DFT results

Formula; Symmetry; Method; Result
Cd3Ti5N4; P63/mmc; DFT (r2SCAN); formation enthalpy -1.35 eV atom⁻¹
CaSrGe2O6; Pmc2_1; DFT (r2SCAN); volume 10.8 Å3/atom